DFT results

Task: estimate the r²SCAN+rVV10 result for Ag4Cl5 in P-1.
Answer: unscreened Drude plasma frequency ħω_p 1.83 eV, minimum unscreened ħω_p over polarizations 0.79 eV, lowest plasmon energy 1.54 eV, width of the transparent region above the plasmon frequency 0.00 eV, α_s (opaque sample) 81 % and daylight transmittance of a 10 nm film 92 %

Q: What does r2SCAN give for La8Ag2Au in C2/m?
A: The unscreened Drude plasma frequency ħω_p is 2.36 eV, the minimum unscreened ħω_p over polarizations is 2.06 eV, the lowest plasmon energy is 11.07 eV, the plasmonic figure of merit −ε′/ε″ at 633 nm is 0.62, the α_s (opaque sample) is 33 % and the daylight transmittance of a 10 nm film is 24 %.